1. vacancy-compensated Ge-doped zinc-blende Al0.67Sc0.33N (Ge on 12.5% and vacancies on 4.17% of cation sites), stress-free, one quasi-random Al24Sc16Ge6N48 cell: r²SCAN (remark: not checked against measurements) a-axis length 4.558 Å
2. layered hexagonal Al0.75Sc0.25N doped with 8.33 cat% Y, held flat, clamped to the wurtzite phase's (0001) plane at -1% biaxial strain, one quasi-random Al32Sc12Y4N48 cell: r²SCAN (remark: not checked against measurements) a-axis length 3.254 Å, cell length c 4.650 Å
3. layered hexagonal ZnO doped with 66.7 cat% Mg, held flat, clamped to the wurtzite phase's (0001) plane at +2% biaxial strain, one quasi-random Mg32Zn16O48 cell: PBEsol (remark: not checked against measurements) a-axis length 3.332 Å, cell length c 4.433 Å
4. perovskite compound SrTiO3, (001) film at -0.5% biaxial strain, space group I4cm, pseudocubic axes a ≤ b: r2SCAN+rVV10 (remark: not checked against measurements) unit-cell dimension a 3.878 Å, b-axis lattice constant 3.878 Å, unit-cell dimension c 3.920 Å, cell volume divided by the number of formula units 58.95 Å³, mean bridging-anion bond angle between neighbouring octahedra 173.5 deg
5. rutile TiO2 with 2 Ba_Ti and 2 V_O per 8-f.u. cell, lowest arrangement found, stress-free, space group C2, the ideal rutile cell's axes a ≤ b: r2SCAN+rVV10 (remark: not checked against measurements; the rutile cell is probably only metastable; the rutile cell is partly reconstructed; functionals give different space groups; the structure is a saddle, not a minimum) unit-cell dimension a 4.585 Å, b-axis lattice constant 4.951 Å, unit-cell dimension c 3.394 Å, cell volume divided by the number of formula units 37.19 Å³, largest departure of a unit-cell angle from 90° 15.2 deg
6. wurtzite-structure GaN containing 2.08 at.% lithium and 4.17 at.% titanium relative to total cations, stress-free, one quasi-random Ga45Ti2LiN48 cell: PBEsol (remark: not checked against measurements) a-axis length 3.189 Å, cell length c 5.181 Å
7. Mg-Si codoped zincblende GaN with 8.33% and 8.33% of the cations replaced, respectively, stress-free, one quasi-random Ga40Mg4Si4N48 cell: r2SCAN+rVV10 (remark: not checked against measurements) a-axis length 4.475 Å
8. B2 ruthenium monosilicide: RPBE unit cell dimension a 2.9496 Å; vs observed: a = 2.9 Å (α, CsCl type)
9. rock salt Al0.67Sc0.33N with Ca on 6.25% of the cation sites and compensating vacancies on 2.08% of the N sites, stress-free, one quasi-random Al29Sc16Ca3N47 cell: r2SCAN+rVV10 (remark: not checked against measurements) a-axis length 4.272 Å
10. wurtzite-structure AlN containing 16.7 at.% calcium and 16.7 at.% hafnium relative to total cations, (0001) film at +1% biaxial strain, one quasi-random Al32Ca8Hf8N48 cell: PBEsol (remark: not checked against measurements) a-axis length 3.336 Å, cell length c 5.077 Å
11. layered hexagonal (held flat) ZnO with Be on 8.33% of the cation sites, stress-free, one quasi-random Zn44Be4O48 cell: r2SCAN+rVV10 (remark: not checked against measurements) a-axis length 3.339 Å, cell length c 4.515 Å
12. (Mg, Ti) co-doped layered hexagonal AlN with 8.33% Mg and 8.33% Ti on the cation sites, layers held flat, clamped to the wurtzite phase's (0001) plane at 0% biaxial strain, one quasi-random Al40Mg4Ti4N48 cell: r2SCAN+rVV10 (remark: not checked against measurements) a-axis length 3.147 Å, cell length c 4.403 Å
13. Gd-doped polar orthorhombic Hf0.5Zr0.5O2 (Pca2₁) with Gd on 6.25% of cation sites and charge-compensating vacancies on 1.56% of O sites, (001) film at -2% biaxial strain, one quasi-random Hf15Zr15Gd2O63 cell: PBEsol (remark: not checked against measurements) a-axis length 5.154 Å, b lattice parameter 4.951 Å, cell length c 5.160 Å
14. Mg-doped polar orthorhombic ZrO2 (Pca2₁) with Mg on 3.12% of cation sites and charge-compensating vacancies on 1.56% of O sites, (001) film at -3% biaxial strain, one quasi-random Zr31MgO63 cell: r²SCAN (remark: not checked against measurements) a-axis length 5.119 Å, b lattice parameter 4.918 Å, cell length c 5.210 Å
15. rock salt ZnO with Sc on 4.17% of the cation sites and compensating vacancies on 2.08% of the cation sites, stress-free, one quasi-random Zn45Sc2O48 cell: r²SCAN a-axis length 4.273 Å
16. Lu-doped wurtzite GaN with Lu on 33.3% of cation sites, (0001) film at -1% biaxial strain, one quasi-random Ga32Lu16N48 cell: r²SCAN (remark: not checked against measurements) a-axis length 3.331 Å, cell length c 5.335 Å
17. Ca-Ge codoped zincblende AlN with 12.5% and 12.5% of the cations replaced, respectively, stress-free, one quasi-random Al36Ca6Ge6N48 cell: LDA (remark: not checked against measurements) a-axis length 4.448 Å
18. wurtzite-structure AlN containing 8.33 at.% zinc and 8.33 at.% titanium relative to total cations, (0001) film at +2% biaxial strain, one quasi-random Al40Zn4Ti4N48 cell: r²SCAN (remark: not checked against measurements) a-axis length 3.204 Å, cell length c 4.924 Å
19. w-AlN with 6.25% Ge and 2.08% compensating vacancies on the cation sublattice, stress-free, one quasi-random Al44Ge3N48 cell: PBEsol (remark: not checked against measurements) a-axis length 3.118 Å, cell length c 4.990 Å
20. HfO2 (polar orthorhombic, Pca2_1) with Sc on 6.25% of cation sites and O-site vacancies of which 1.56% of O sites are compensating and 1.56% uncompensated, stress-free, one quasi-random Hf30Sc2O62 cell: PBEsol (remark: not checked against measurements) a-axis length 5.217 Å, b lattice parameter 5.013 Å, cell length c 5.046 Å
21. w-Al0.708Sc0.292N with a 180° domain wall on (11-20), the armchair inversion boundary, one random arrangement of 240 sites: r2SCAN+rVV10 monodomain lattice parameter a 3.239 Å, unit-cell parameter c in the single-domain state 5.006 Å
22. C15 Mo2Zr (Fd-3m): RPBE unit cell dimension a 7.6501 Å; vs observed: a = 7.587 Å (MgCu2 type (C15))
23. wurtzite-structure AlN containing 16.7 at.% gallium and 16.7 at.% yttrium relative to total cations, stress-free, one quasi-random Al32Ga8Y8N48 cell: PBEsol (remark: not checked against measurements) a-axis length 3.241 Å, cell length c 5.113 Å
24. layered hexagonal GaN doped with 16.7 cat% Nd, held flat, stress-free, one quasi-random Ga40Nd8N48 cell: r2SCAN+rVV10 (remark: not checked against measurements) a-axis length 3.430 Å, cell length c 4.927 Å
25. wurtzite-structure AlN containing 12.5 at.% calcium and 12.5 at.% zirconium relative to total cations, stress-free, one quasi-random Al36Ca6Zr6N48 cell: HSE06 (remark: not checked against measurements) a-axis length 3.265 Å, cell length c 5.075 Å
26. Ruddlesden-Popper phase Ca3Sn2O7, stress-free, space group Cmc21, the ideal Ruddlesden-Popper cell's axes a ≤ b: LDA (remark: this method missed its lab check) unit-cell dimension a 3.947 Å, b-axis lattice constant 3.947 Å, unit-cell dimension c 19.367 Å, cell volume divided by the number of formula units 150.78 Å³
27. zinc-blende-type AlN alloyed with Sc at a cation fraction of 45.8%, stress-free, one quasi-random Al26Sc22N48 cell: LDA a-axis length 4.553 Å
28. halite-type Al0.67Sc0.33N with lutetium replacing 2.08% of the host cations, stress-free, one quasi-random Al31Sc16LuN48 cell: r2SCAN+rVV10 (remark: not checked against measurements) a-axis length 4.231 Å
29. layered hexagonal (held flat) GaN with Y on 8.33% of the cation sites, clamped to the wurtzite phase's (0001) plane at +3% biaxial strain, one quasi-random Ga44Y4N48 cell: PBEsol (remark: not checked against measurements) a-axis length 3.333 Å, cell length c 4.798 Å
30. wurtzite-structure GaN containing 16.7 at.% calcium and 16.7 at.% zirconium relative to total cations, stress-free, one quasi-random Ga32Ca8Zr8N48 cell: HSE06 (remark: not checked against measurements) a-axis length 3.362 Å, cell length c 5.301 Å
31. rock-salt Al0.75Sc0.25N with 6.25% Hf substitution and 2.08% compensating cation vacancies (both per cation site), stress-free, one quasi-random Al32Sc12Hf3N48 cell: PBEsol (remark: not checked against measurements) a-axis length 4.212 Å
32. zinc-blende-type AlN alloyed with Y at a cation fraction of 41.7%, stress-free, one quasi-random Al28Y20N48 cell: r2SCAN+rVV10 (remark: not checked against measurements) a-axis length 4.716 Å